- La3Ag3Sb4 (space group I-43d): r2SCAN+rVV10 effective mass of electrons 0.33 mₑ